When B at the coincidence interface of Mo(110) with two sheets of graphene (one solute atom per 1.12 nm², matched at 16:22 surface cells, rotated by 6.2°, graphene strained by -0.1% and -2.6%) is calculated with RPBE+D4 (remark: not checked against measurements; an idealized interface, with no sites tried inside the graphene; its dispersion energy is unsure; its electronic state is unsure), the segregation energy at the most stable site, relative to an interstitial site in bulk Mo (negative = favorable segregation) is -1.64 eV.